DFT results

- Si(100)-(2×1), with one H on each dimer atom, etch step (*Si)2SiBr2 + HBr(g) → (*Si)SiBr3 + *SiH (HBr breaking the Si-Si back bond; once the site has reacted with 1 HBr), 1.18 nm² cell: RPBE//r2SCAN+rVV10 (remark: not checked against measurements) energy of adsorption before reaction (negative = favourable) 0.02 eV, product energy relative to the separated reactants -0.15 eV